Crystal & Symmetry & Functional & Remark & Result \\
\hline
GeF₂ & P2₁2₁2₁ & r²SCAN and r²SCAN+rVV10 & signs depend on the cell's orientation & EO coefficient r63 6.64 pm/V; EO coefficient r52 3.06 pm/V; EO coefficient r41 2.25 pm/V \\
AgMg2InTe4 & I-42m & r²SCAN and r²SCAN+rVV10 & signs depend on the cell's orientation & EO coefficient r63 -4.40 pm/V; EO coefficient r41 -3.74 pm/V \\
Bi7O5F11 & C2 & DFT (r2SCAN) & signs depend on the cell's orientation & EO coefficient r43 -1.80 pm/V; EO coefficient r61 1.32 pm/V; EO coefficient r52 -0.71 pm/V; EO coefficient r63 -0.30 pm/V; EO coefficient r12 -0.29 pm/V; EO coefficient r32 -0.28 pm/V \\
beta-NaCaAlF₆ & - & DFT (r2SCAN) & signs depend on the cell's orientation & EO coefficient r11 -1.18 pm/V; EO coefficient r41 -0.11 pm/V \\
AgBS₂ & R3c & DFT (r2SCAN) & signs depend on the cell's orientation & EO coefficient r22 -2.45 pm/V; EO coefficient r51 2.34 pm/V; EO coefficient r13 1.20 pm/V; EO coefficient r33 -0.79 pm/V \\
BaY6Si3B6O24F2 & P3m1 & DFT (r2SCAN) & signs depend on the cell's orientation & EO coefficient r33 -3.88 pm/V; EO coefficient r51 1.44 pm/V; EO coefficient r13 1.13 pm/V; EO coefficient r22 -0.11 pm/V \\
Ba₂Zn₂O₂TeSe & P3m1 & DFT (r2SCAN) & signs depend on the cell's orientation & EO coefficient r33 -3.17 pm/V; EO coefficient r51 -0.29 pm/V; EO coefficient r13 -0.24 pm/V; EO coefficient r22 0.16 pm/V \\
Ca₂YBiO₆ & R3 & DFT (r2SCAN) & signs depend on the cell's orientation & EO coefficient r33 2.75 pm/V; EO coefficient r22 -2.35 pm/V; EO coefficient r13 -2.21 pm/V; EO coefficient r51 -1.18 pm/V; EO coefficient r11 -0.57 pm/V; EO coefficient r41 0.23 pm/V \\
CaZn₃O₄ & Cm & DFT (r2SCAN) & signs depend on the cell's orientation & EO coefficient r31 -0.53 pm/V; EO coefficient r11 -0.49 pm/V; EO coefficient r53 -0.43 pm/V; EO coefficient r42 -0.37 pm/V \\
CsLiSO₃·2H₂O & Cm & DFT (r2SCAN) & signs depend on the cell's orientation & EO coefficient r11 2.38 pm/V; EO coefficient r21 -2.34 pm/V; EO coefficient r23 -2.04 pm/V; EO coefficient r62 -1.99 pm/V; EO coefficient r33 1.48 pm/V; EO coefficient r42 -1.23 pm/V \\
BN & P-6m2 & r²SCAN and r²SCAN+rVV10 & signs depend on the cell's orientation & EO coefficient r22 4.08 pm/V \\
BiGeF₅ & P1 & DFT (r2SCAN) & signs depend on the cell's orientation & EO coefficient r32 2.10 pm/V; EO coefficient r51 2.04 pm/V; EO coefficient r41 -2.03 pm/V; EO coefficient r63 -1.86 pm/V; EO coefficient r12 1.62 pm/V; EO coefficient r13 1.52 pm/V \\